AlGa5 (P2_1/m) was studied in r2SCAN, where its average net Bader charge per Ga atom equals -0.17 e and its average net Bader charge per Al atom equals 0.86 e.

Within r2SCAN, InZnAu4 (P2_1/m) is found to have an average net Bader charge per Au atom of -0.37 e, an average net Bader charge per Zn atom of 0.62 e and an average net Bader charge per In atom of 0.87 e.

Within r2SCAN, In2Ga4Sn (Cmmm) is found to have an average net Bader charge per In atom of 0.12 e, an average net Bader charge per Ga atom of -0.08 e and an average net Bader charge per Sn atom of 0.09 e.

Within r2SCAN, Sn8In2Ba (C2/m) is found to have an average net Bader charge per Ba atom of 1.31 e, an average net Bader charge per In atom of 0.18 e and an average net Bader charge per Sn atom of -0.21 e.

Mo2Mn4Zn3C3 (C2/c) was studied in r2SCAN, where its average net Bader charge per Mo atom equals 0.98 e, its average net Bader charge per Mn atom equals 0.77 e, its average net Bader charge per Zn atom equals -0.24 e and its average net Bader charge per C atom equals -1.45 e.

Within r2SCAN+rVV10, C11H16O6 (P21) is found to have an average net Bader charge per C atom of 0.45 e, an average net Bader charge per H atom of 0.14 e and an average net Bader charge per O atom of -1.19 e.

Within r2SCAN, Pa2RbCs2O7 (I4/mmm) is found to have an average net Bader charge per Cs atom of 0.85 e, an average net Bader charge per Rb atom of 0.84 e, an average net Bader charge per Pa atom of 2.94 e and an average net Bader charge per O atom of -1.20 e.

K2YbMoO8P (Ibca) was studied in r2SCAN, where its average net Bader charge per K atom equals 0.89 e, its average net Bader charge per Yb atom equals 2.26 e, its average net Bader charge per Mo atom equals 2.70 e, its average net Bader charge per P atom equals 3.87 e and its average net Bader charge per O atom equals -1.33 e.

Within r2SCAN, AuAg4Sr (F-43m) is found to have an average net Bader charge per Sr atom of 1.41 e, an average net Bader charge per Ag atom of -0.18 e and an average net Bader charge per Au atom of -0.67 e.

iron aluminate (Imma) was studied in r2SCAN+U, where its average net Bader charge per Fe atom equals 1.44 e, its average net Bader charge per Al atom equals 2.57 e and its average net Bader charge per O atom equals -1.65 e.

HfNi2Se3 (P2_1/m) was studied in r2SCAN+rVV10, where its average net Bader charge per Ni atom equals 0.15 e, its average net Bader charge per Hf atom equals 1.88 e and its average net Bader charge per Se atom equals -0.72 e.

Within r2SCAN, CaRuIn4 (Cmcm) is found to have an average net Bader charge per Ca atom of 1.38 e, an average net Bader charge per Ru atom of -1.04 e and an average net Bader charge per In atom of -0.09 e.

Within r2SCAN, Rh2MgGe2 (P2_1/m) is found to have an average net Bader charge per Mg atom of 1.62 e, an average net Bader charge per Rh atom of -0.97 e and an average net Bader charge per Ge atom of 0.16 e.

CsTi3O(PO4)(P2O7)2 (Cm) was studied in r2SCAN, where its average net Bader charge per Cs atom equals 0.94 e, its average net Bader charge per Ti atom equals 2.46 e, its average net Bader charge per P atom equals 3.90 e and its average net Bader charge per O atom equals -1.47 e.

Within r2SCAN, UPdBa2O6 (C2/m) is found to have an average net Bader charge per Ba atom of 1.61 e, an average net Bader charge per Pd atom of 0.91 e, an average net Bader charge per U atom of 2.90 e and an average net Bader charge per O atom of -1.17 e.

IrAlNiO6 (P-31c) was studied in r2SCAN+U, where its average net Bader charge per Ni atom equals 1.46 e, its average net Bader charge per Al atom equals 2.59 e, its average net Bader charge per Ir atom equals 2.36 e and its average net Bader charge per O atom equals -1.07 e.

CoFeCaAs2 (I-4m2) was studied in r2SCAN, where its average net Bader charge per Ca atom equals 1.45 e, its average net Bader charge per Fe atom equals 0.40 e, its average net Bader charge per Co atom equals 0.12 e and its average net Bader charge per As atom equals -0.99 e.

ZnV3C (Cmcm) was studied in r2SCAN, where its average net Bader charge per V atom equals 0.96 e, its average net Bader charge per Zn atom equals -0.96 e and its average net Bader charge per C atom equals -1.92 e.

Ba4As2S (I-42d) was studied in r2SCAN+rVV10, where its average net Bader charge per Ba atom equals 1.30 e, its average net Bader charge per As atom equals -1.85 e and its average net Bader charge per S atom equals -1.49 e.

Mn4AgLa3O12 (P2) was studied in r2SCAN+U, where its average net Bader charge per Ag atom equals 0.69 e, its average net Bader charge per La atom equals 2.17 e, its average net Bader charge per Mn atom equals 1.91 e and its average net Bader charge per O atom equals -1.24 e.

Within r2SCAN, IrCoTi2Sb2 (Pm) is found to have an average net Bader charge per Ti atom of 1.45 e, an average net Bader charge per Co atom of -0.92 e, an average net Bader charge per Ir atom of -1.68 e and an average net Bader charge per Sb atom of -0.15 e.

Within r2SCAN, YNi3CuAl (P2/m) is found to have an average net Bader charge per Y atom of 1.71 e, an average net Bader charge per Ni atom of -0.90 e, an average net Bader charge per Cu atom of -0.66 e and an average net Bader charge per Al atom of 1.65 e.

KAg2MoBr8 (P-1) was studied in r2SCAN+U+rVV10, where its average net Bader charge per K atom equals 0.87 e, its average net Bader charge per Ag atom equals 0.61 e, its average net Bader charge per Mo atom equals 1.57 e and its average net Bader charge per Br atom equals -0.46 e.

C20H13BrO5 (P-1) was studied in r2SCAN+rVV10, where its average net Bader charge per C atom equals 0.24 e, its average net Bader charge per H atom equals 0.07 e, its average net Bader charge per O atom equals -1.14 e and its average net Bader charge per Br atom equals -0.04 e.

In3Pd2Ru (P4/mmm) was studied in r2SCAN, where its average net Bader charge per Ru atom equals -0.64 e, its average net Bader charge per Pd atom equals -0.60 e and its average net Bader charge per In atom equals 0.61 e.

Within r2SCAN, Sc2AgGa3 (Fmmm) is found to have an average net Bader charge per Sc atom of 1.48 e, an average net Bader charge per Ag atom of -0.97 e and an average net Bader charge per Ga atom of -0.66 e.

LiRbB2Br8 (R-3) was studied in r2SCAN+rVV10, where its average net Bader charge per Rb atom equals 0.87 e, its average net Bader charge per Li atom equals 0.92 e, its average net Bader charge per B atom equals 1.51 e and its average net Bader charge per Br atom equals -0.60 e.

Al4YSr (F-43m) was studied in r2SCAN, where its average net Bader charge per Sr atom equals 1.15 e, its average net Bader charge per Y atom equals 1.43 e and its average net Bader charge per Al atom equals -0.65 e.

Within r2SCAN, Ag2OF (Imma) is found to have an average net Bader charge per Ag atom of 0.83 e, an average net Bader charge per O atom of -0.92 e and an average net Bader charge per F atom of -0.73 e.

Within r2SCAN, V2Sr4O9 (P-3c1) is found to have an average net Bader charge per Sr atom of 1.60 e, an average net Bader charge per V atom of 2.36 e and an average net Bader charge per O atom of -1.24 e.

Na4LiPa3Se8 (R-3m) was studied in r2SCAN+rVV10, where its average net Bader charge per Na atom equals 0.86 e, its average net Bader charge per Li atom equals 0.91 e, its average net Bader charge per Pa atom equals 2.02 e and its average net Bader charge per Se atom equals -1.30 e.

Au2Ag3Ca3 (P-62m) was studied in r2SCAN, where its average net Bader charge per Ca atom equals 1.41 e, its average net Bader charge per Ag atom equals -0.56 e and its average net Bader charge per Au atom equals -1.28 e.